Calculated properties

At the r²SCAN level, an extra N atom in amorphous Ru72B28 (mean over cells, without zero-point energy) (remark: not checked against measurements; an unconverged hop may be higher; for H in metallic glasses such barriers are mostly above the measured ones; a learned potential made the glass) shows an activation energy of permeation (per atom, from N2 gas) of 1.95 eV.
According to PBEsol on rescaled r2SCAN geometries, an extra N atom in amorphous Ta50Si20N30 (in one cell, at the highest saddle of the easiest endless path, with nearby atoms Si 1.70, Si 1.78, Ta 2.11, Ta 2.19 Å away, without zero-point energy) (remark: not checked against measurements; exchange with the host's own atoms wasn't searched, and may be easier; for H in metallic glasses such barriers are mostly above the measured ones; a learned potential made the glass) has an activation energy of permeation (per atom, from N2 gas) of 0.78 eV.
According to RPBE on rescaled r2SCAN geometries, one carbon atom introduced into the amorphous W2C structure (in one cell, at the highest saddle of the easiest endless path, with nearby atoms C 1.90, C 1.91, W 2.04, W 2.07, W 2.16, W 2.21, W 2.48 Å away, without zero-point energy) (remark: not checked against measurements; exchange with the host's own atoms wasn't searched, and may be easier; for H in metallic glasses such barriers are mostly above the measured ones; a learned potential made the glass) has an activation energy of permeation (per atom, from diamond) of 2.05 eV and an activation energy of diffusion of 2.40 eV.
At the RPBE on rescaled r2SCAN geometries level, one oxygen atom introduced into the amorphous Ti35Al15N50 structure (no ZPVE, mean of per-cell values) (remark: not checked against measurements; the glass itself settled at a saddle, which makes this unsure; one hop may have a higher saddle; leaves out a cell with no converged saddle; for H in metallic glasses such barriers are mostly above the measured ones; a learned potential made the glass) shows an activation energy of permeation (per atom, from triplet O2 gas) of -1.51 eV.
According to r²SCAN, one carbon atom introduced into the amorphous Ta75Si25 structure (in one cell, at the highest saddle of the easiest endless path, with nearby atoms Si 1.95, Ta 2.04, Ta 2.06, Ta 2.16, Ta 2.46 Å away, without zero-point energy) (remark: not checked against measurements; for H in metallic glasses such barriers are mostly above the measured ones; a learned potential made the glass) has an activation energy of permeation (per atom, from diamond) of 1.20 eV and an activation energy of diffusion of 2.77 eV.
According to RPBE on rescaled r2SCAN geometries, one hydrogen atom introduced into the amorphous W36Si14N50 structure (no ZPVE, mean of per-cell values) (remark: not checked against measurements; for H in metallic glasses such barriers are mostly above the measured ones; a learned potential made the glass) has an activation energy of permeation (per atom, from H2 gas) of 1.30 eV.